Simulation summary

1. interstitial O near the interface of amorphous Al2O3 on amorphous InGaZnO4, 0.9 Å into the amorphous Al2O3 from interface 2, bonded to 2 O at charge +2, bonded to 3 Al at charge -2: hybrid DFT (HSE06) (remark: one site in one model; shallow levels aren't counted; its depth differs with its charge) stable charge with the Fermi level at the VBM of amorphous InGaZnO4 2 e, stable charge with the Fermi level at the CBM of amorphous InGaZnO4 -2 e